Simulation summary

Crystal  Space group  Case  Method  Result  experiment
NbZr2CN2  I4mm  -  r²SCAN  density of states within about 0.2 eV of the Fermi level 0.295 states/eV per atom  -
cubic W$_3$Ni  Pm$\bar{3}$m  -  PBEsol  density of states within about 0.2 eV of the Fermi level 0.804 states/eV per atom; shear modulus (Hill average) 87.62 GPa; Young's modulus (Hill average) 239.1 GPa; elastic constant C11 342.1 GPa; elastic constant C12 270.1 GPa; elastic constant C44 156.6 GPa  -
hexagonal Nb$_2$CSi  P$\bar{6}$m2  -  PBE  density of states within about 0.2 eV of the Fermi level 0.446 states/eV per atom; mean Fermi velocity 2.938 10⁵ m/s  -
AlB2-type vanadium diboride  -  -  PBEsol  density of states within about 0.2 eV of the Fermi level 0.391 states/eV per atom; mean Fermi velocity 5.029 10⁵ m/s; shear modulus (Hill average) 255.3 GPa; Young's modulus (Hill average) 596.3 GPa; elastic constant C11 709.2 GPa; elastic constant C12 126.8 GPa  Young's modulus 510 GPa
tetragonal MoCoRhCu  I$\bar{4}$m2  -  revPBE  density of states within about 0.2 eV of the Fermi level 0.832 states/eV per atom; mean Fermi velocity 3.032 10⁵ m/s  -
Zr  Fm-3m  -  LDA  density of states within about 0.2 eV of the Fermi level 1.363 states/eV per atom; mean Fermi velocity 5.341 10⁵ m/s; Drude plasma energy (mean over directions) 7.132 eV; resistivity times mean free path, ρλ (mean over directions) 5.547 10⁻¹⁶ Ω m²  -
trigonal CaZn$_2$Sb$_2$  P$\bar{3}$m1  under biaxial strain of -1.5% in the (0001) plane  LDA  density of states within about 0.2 eV of the Fermi level 0.021 states/eV per atom; energy relative to the unstrained cell 3.668 meV/atom; mean in-plane stress, positive in tension -1.725 GPa  -
tetragonal TaPt$_2$Al  P4/mmm  -  r²SCAN  density of states within about 0.2 eV of the Fermi level 0.602 states/eV per atom; mean Fermi velocity 4.927 10⁵ m/s; shear modulus (Hill average) 62.23 GPa; Young's modulus (Hill average) 171.4 GPa; elastic constant C11 264.0 GPa; elastic constant C12 206.9 GPa  -
trigonal TaSiC$_2$  P3m1  -  WC  density of states within about 0.2 eV of the Fermi level 0.515 states/eV per atom; mean Fermi velocity 3.188 10⁵ m/s  -
fluorite-type cobalt disilicide  Fm$\bar{3}$m  at 4 gigapascals  r²SCAN  density of states within about 0.2 eV of the Fermi level 0.315 states/eV per atom; mean Fermi velocity 7.962 10⁵ m/s; Drude plasma energy (mean over directions) 6.632 eV; resistivity times mean free path, ρλ (mean over directions) 9.223 10⁻¹⁶ Ω m²  CoSi2 (Fm-3m) at ambient pressure: plasma energy 5.8 eV (optical)
orthorhombic HfTiGe$_2$Si$_2$  F222  -  PBEsol  density of states within about 0.2 eV of the Fermi level 0.338 states/eV per atom; Drude plasma energy (mean over directions) 5.261 eV; resistivity times mean free path, ρλ (mean over directions) 12.89 10⁻¹⁶ Ω m²  -
hexagonal NiCu$_3$  P$\bar{6}$m2  -  PBEsol  density of states within about 0.2 eV of the Fermi level 0.515 states/eV per atom; mean Fermi velocity 5.417 10⁵ m/s; Drude plasma energy (mean over directions) 6.388 eV; Drude plasma energy (in the basal plane) 6.716 eV; Drude plasma energy (along c) 5.675 eV; resistivity times mean free path, ρλ (mean over directions) 7.241 10⁻¹⁶ Ω m²  -